r2SCAN+SOC gives hole carriers in magnesium orthotitanate (Mg2TiO4) in #91 (remark: The holes are so heavy that they may hop rather than move in bands, which the calculation assumes) a Seebeck coefficient at 300 K and a carrier concentration of 1e+18 cm⁻³ of 775 μV K⁻¹, a Seebeck coefficient at 300 K and a carrier concentration of 1e+19 cm⁻³ of 576 μV K⁻¹, a Seebeck coefficient at 300 K and a carrier concentration of 1e+20 cm⁻³ of 378 μV K⁻¹ and a Seebeck coefficient at 300 K and a carrier concentration of 1e+21 cm⁻³ of 183 μV K⁻¹.

HSE06+SOC predicts that hole carriers in Ba3 C3 Co1 N3 in #176 has a Seebeck coefficient at 300 K and a carrier concentration of 1e+18 cm⁻³ of 682 μV K⁻¹, a Seebeck coefficient at 300 K and a carrier concentration of 1e+19 cm⁻³ of 484 μV K⁻¹, a Seebeck coefficient at 300 K and a carrier concentration of 1e+20 cm⁻³ of 286 μV K⁻¹ and a Seebeck coefficient at 300 K and a carrier concentration of 1e+21 cm⁻³ of 94 μV K⁻¹.

r2SCAN+SOC predicts that conduction-band electrons in Nb3 O24 P6 Sc1 in #146 (remark: The electrons are so heavy that they may hop rather than move in bands, which the calculation assumes) has a Seebeck coefficient at 300 K and a carrier concentration of 1e+18 cm⁻³ of -733 μV K⁻¹, a Seebeck coefficient at 300 K and a carrier concentration of 1e+19 cm⁻³ of -534 μV K⁻¹, a Seebeck coefficient at 300 K and a carrier concentration of 1e+20 cm⁻³ of -336 μV K⁻¹ and a Seebeck coefficient at 300 K and a carrier concentration of 1e+21 cm⁻³ of -134 μV K⁻¹.

HSE06+SOC gives conduction-band electrons in Al1 O3 Rh1 in #194 a Seebeck coefficient at 300 K and a carrier concentration of 1e+18 cm⁻³ of -671 μV K⁻¹, a Seebeck coefficient at 300 K and a carrier concentration of 1e+19 cm⁻³ of -473 μV K⁻¹, a Seebeck coefficient at 300 K and a carrier concentration of 1e+20 cm⁻³ of -279 μV K⁻¹ and a Seebeck coefficient at 300 K and a carrier concentration of 1e+21 cm⁻³ of -112 μV K⁻¹.

r2SCAN+SOC gives conduction-band electrons in Ge3 O12 Sb4 in #220 a Seebeck coefficient at 300 K and a carrier concentration of 1e+18 cm⁻³ of -685 μV K⁻¹, a Seebeck coefficient at 300 K and a carrier concentration of 1e+19 cm⁻³ of -487 μV K⁻¹, a Seebeck coefficient at 300 K and a carrier concentration of 1e+20 cm⁻³ of -292 μV K⁻¹ and a Seebeck coefficient at 300 K and a carrier concentration of 1e+21 cm⁻³ of -108 μV K⁻¹.

r2SCAN+SOC gives hole carriers in Fe4 Si3 Ti1 in #123 (remark: The undoped crystal's own electrons and holes change the coefficient by 10 μV/K or more up to 10¹⁹ per cm³ at 300 K, up to 10²⁰ at 600 K and up to 10²⁰ at 900 K, and the second set's often at heavier doping and lower temperature too. Those values hang on the gap, and on giving electrons and holes the same relaxation time. HSE06 gives these bands a gap of 1.10 eV) a Seebeck coefficient at 300 K and a carrier concentration of 1e+18 cm⁻³ of 223 μV K⁻¹, a Seebeck coefficient at 300 K and a carrier concentration of 1e+19 cm⁻³ of 222 μV K⁻¹, a Seebeck coefficient at 300 K and a carrier concentration of 1e+20 cm⁻³ of 111 μV K⁻¹ and a Seebeck coefficient at 300 K and a carrier concentration of 1e+21 cm⁻³ of 32 μV K⁻¹.

HSE06+SOC gives conduction-band electrons in Ca1 Cu1 Se1 Te2 Y1 in #63 a Seebeck coefficient at 300 K and a carrier concentration of 1e+18 cm⁻³ of -423 μV K⁻¹, a Seebeck coefficient at 300 K and a carrier concentration of 1e+19 cm⁻³ of -230 μV K⁻¹ and a Seebeck coefficient at 300 K and a carrier concentration of 1e+20 cm⁻³ of -77 μV K⁻¹.

r2SCAN+SOC gives hole carriers in Ba2 O8 Ti3 in #12 a Seebeck coefficient at 300 K and a carrier concentration of 1e+18 cm⁻³ of 683 μV K⁻¹, a Seebeck coefficient at 300 K and a carrier concentration of 1e+19 cm⁻³ of 485 μV K⁻¹, a Seebeck coefficient at 300 K and a carrier concentration of 1e+20 cm⁻³ of 291 μV K⁻¹ and a Seebeck coefficient at 300 K and a carrier concentration of 1e+21 cm⁻³ of 123 μV K⁻¹.